DFT results

Cu2CdSiS4 in Pmn21, Au substituting for Si, 1 in 4 by PBEsol -> substitution energy 3.35 eV
ordered In₀.₁₂₅Ga₀.₆₂₅Al₀.₂₅N in P-4m2, O_N (next to 1 Al and 3 Ga), 1 in every 16 substituted by PBEsol (remark: doubtful) -> substitution energy -1.01 eV
Al₃Ru₂ in I4/mmm, vanadium dopant on a Ru site, 1 in every 10 substituted by r²SCAN -> substitution energy 1.43 eV
Mo₂Ti₂C₃ in R-3m, B_C (next to 6 Ti), 1 in every 12 substituted by r²SCAN -> substitution energy 1.35 eV